compound  symmetry  method  result
C12H15F3N4O2Sn  P-1  r2SCAN+rVV10  number of 5s electrons per tin atom in filled states 0.6; mean energy of the filled tin 5s states measured from the valence band edge -7.73 eV; number of 5p electrons per tin atom in filled states 0.9; mean energy of the filled tin 5p states measured from the valence band edge -5.06 eV; number of 2p electrons per carbon atom in filled states 2.8; mean energy of the filled carbon 2p states measured from the valence band edge -4.54 eV
Ag-Zn-Sn compound AgZnSn  C2/m  DFT (r2SCAN)  number of 5p electrons per tin atom in filled states 3.0; DOS-weighted average of E − EF over occupied Sn 5p states -3.29 eV
La4IrCu3  Pmm2  DFT (r2SCAN)  number of 5d electrons per lanthanum atom in filled states 2.3; DOS-weighted average of E − EF over occupied La 5d states -1.96 eV; number of 4f electrons per lanthanum atom in filled states 0.2; DOS-weighted average of E − EF over occupied La 4f states -1.80 eV; number of 5d electrons per iridium atom in filled states 8.0; DOS-weighted average of E − EF over occupied Ir 5d states -2.48 eV
calcium manganese silicide (CaMnSi)  P4/nmm  r2SCAN+rVV10  number of 3d electrons per manganese atom in filled states 5.6; mean energy of the filled manganese 3d states measured from the valence band edge -3.35 eV; number of 3p electrons per silicon atom in filled states 4.0; mean energy of the filled silicon 3p states measured from the valence band edge -2.50 eV
NiI2F2  Cmmm  r2SCAN+U+rVV10  number of 3d electrons per nickel atom in filled states 8.2; DOS-weighted average of E − EF over occupied Ni 3d states -3.65 eV; number of 5p electrons per iodine atom in filled states 4.8; DOS-weighted average of E − EF over occupied I 5p states -2.44 eV; number of 2p electrons per fluorine atom in filled states 5.7; DOS-weighted average of E − EF over occupied F 2p states -3.19 eV
Sr-Mg-Au compound SrMg11Au  C2/m  DFT (r2SCAN)  number of 5d electrons per gold atom in filled states 9.8; DOS-weighted average of E − EF over occupied Au 5d states -4.96 eV
strontium palladium silicide (Sr3Pd7Si2)  R-3m  DFT (r2SCAN)  number of 4d electrons per palladium atom in filled states 9.4; DOS-weighted average of E − EF over occupied Pd 4d states -3.30 eV; number of 3p electrons per silicon atom in filled states 2.9; DOS-weighted average of E − EF over occupied Si 3p states -4.16 eV
Sr-Ca-Pd compound SrCaPd  Pnma  DFT (r2SCAN)  number of 4d electrons per palladium atom in filled states 9.7; DOS-weighted average of E − EF over occupied Pd 4d states -2.81 eV
C2H6KN4O4P  Fdd2  r2SCAN+rVV10  number of 3p electrons per potassium atom in filled states 6.0; mean energy of the filled potassium 3p states measured from the valence band edge -11.26 eV; number of 2p electrons per carbon atom in filled states 1.7; mean energy of the filled carbon 2p states measured from the valence band edge -5.81 eV; number of 3p electrons per phosphorus atom in filled states 1.3; mean energy of the filled phosphorus 3p states measured from the valence band edge -5.89 eV
Mg-Ag-Al compound MgAg8Al2  C2/m  DFT (r2SCAN)  number of 4d electrons per silver atom in filled states 9.8; DOS-weighted average of E − EF over occupied Ag 4d states -5.28 eV; number of 3p electrons per aluminum atom in filled states 2.7; DOS-weighted average of E − EF over occupied Al 3p states -3.62 eV
lutetium nickel oxide (LuNi2O4)  Fd-3m  r2SCAN+U  number of 2p electrons per oxygen atom in filled states 5.0; DOS-weighted average of E − EF over occupied O 2p states -3.28 eV
La4MnSi3O13  P63  r2SCAN+U  number of 3p electrons per silicon atom in filled states 0.9; mean energy of the filled silicon 3p states measured from the valence band edge -4.37 eV; number of 2p electrons per oxygen atom in filled states 5.0; mean energy of the filled oxygen 2p states measured from the valence band edge -2.67 eV
scandium hafnium germanide (ScHfGe2)  Amm2  DFT (r2SCAN)  number of 4p electrons per germanium atom in filled states 3.0; DOS-weighted average of E − EF over occupied Ge 4p states -3.45 eV
iron indium oxide (Fe2In2O7)  Fd-3m  r2SCAN+U  number of 3d electrons per iron atom in filled states 5.5; DOS-weighted average of E − EF over occupied Fe 3d states -6.31 eV; number of 5s electrons per indium atom in filled states 0.5; DOS-weighted average of E − EF over occupied In 5s states -5.91 eV; number of 5p electrons per indium atom in filled states 0.7; DOS-weighted average of E − EF over occupied In 5p states -4.26 eV
Hf-Mn compound Hf2Mn  Cmcm  DFT (r2SCAN)  number of 5d electrons per hafnium atom in filled states 3.2; DOS-weighted average of E − EF over occupied Hf 5d states -1.82 eV; number of 3d electrons per manganese atom in filled states 5.5; DOS-weighted average of E − EF over occupied Mn 3d states -2.83 eV
ruthenium gallium boride (Ru2GaB)  Cmcm  DFT (r2SCAN)  number of 2p electrons per boron atom in filled states 2.3; DOS-weighted average of E − EF over occupied B 2p states -4.46 eV
Ba-Pt-Ga compound BaPt5Ga2  Immm  DFT (r2SCAN)  number of 5p electrons per barium atom in filled states 5.9; DOS-weighted average of E − EF over occupied Ba 5p states -13.15 eV; number of 5d electrons per platinum atom in filled states 9.1; DOS-weighted average of E − EF over occupied Pt 5d states -3.17 eV; number of 4s electrons per gallium atom in filled states 1.3; DOS-weighted average of E − EF over occupied Ga 4s states -7.16 eV
Zr-Fe-Al compound ZrFe4Al  F-43m  DFT (r2SCAN)  number of 4d electrons per zirconium atom in filled states 3.3; DOS-weighted average of E − EF over occupied Zr 4d states -2.31 eV; number of 3d electrons per iron atom in filled states 6.8; DOS-weighted average of E − EF over occupied Fe 3d states -2.25 eV; number of 3p electrons per aluminum atom in filled states 2.5; DOS-weighted average of E − EF over occupied Al 3p states -3.33 eV
barium manganese ruthenium arsenide (BaMnRuAs2)  I-4m2  DFT (r2SCAN)  number of 5p electrons per barium atom in filled states 6.0; DOS-weighted average of E − EF over occupied Ba 5p states -14.15 eV; number of 3d electrons per manganese atom in filled states 5.7; DOS-weighted average of E − EF over occupied Mn 3d states -3.08 eV; number of 4d electrons per ruthenium atom in filled states 7.5; DOS-weighted average of E − EF over occupied Ru 4d states -2.69 eV
RbTlGeSe3  C2/m  r2SCAN+rVV10  number of 4p electrons per rubidium atom in filled states 6.0; mean energy of the filled rubidium 4p states measured from the valence band edge -10.52 eV; number of 6s electrons per thallium atom in filled states 1.9; mean energy of the filled thallium 6s states measured from the valence band edge -4.13 eV; number of 6p electrons per thallium atom in filled states 1.0; number of 4s electrons per germanium atom in filled states 1.3
Ca-Au-Zn-Ga compound CaAu2ZnGa2  P-3m1  DFT (r2SCAN)  number of 4p electrons per gallium atom in filled states 2.8; DOS-weighted average of E − EF over occupied Ga 4p states -3.26 eV
LuNiC2  Amm2  DFT (r2SCAN)  number of 2p electrons per carbon atom in filled states 3.3; DOS-weighted average of E − EF over occupied C 2p states -5.88 eV
Cu-In-Ga compound CuInGa  F-43m  DFT (r2SCAN)  number of 3d electrons per copper atom in filled states 9.7; DOS-weighted average of E − EF over occupied Cu 3d states -3.73 eV; number of 5s electrons per indium atom in filled states 1.1; DOS-weighted average of E − EF over occupied In 5s states -5.79 eV; number of 5p electrons per indium atom in filled states 2.0; DOS-weighted average of E − EF over occupied In 5p states -3.77 eV
cesium rubidium magnesium chloride (Cs2RbMgCl5)  Immm  r2SCAN+rVV10  number of 5p electrons per cesium atom in filled states 6.0; mean energy of the filled cesium 5p states measured from the valence band edge -6.30 eV; number of 4p electrons per rubidium atom in filled states 6.0; mean energy of the filled rubidium 4p states measured from the valence band edge -8.75 eV; number of 3p electrons per chlorine atom in filled states 5.8; mean energy of the filled chlorine 3p states measured from the valence band edge -1.00 eV